First-principles data

| compound | symmetry | method | remark | mixing energy relative to Ga₃AsP₂ and In₃AsP₂ in the Cc structure [meV per atom] |
|---|---|---|---|---|
| As1 Ga2 In1 P2 | Cc | AM05 | doubtful: it includes the strain energy of another functional's geometry | 15.18 |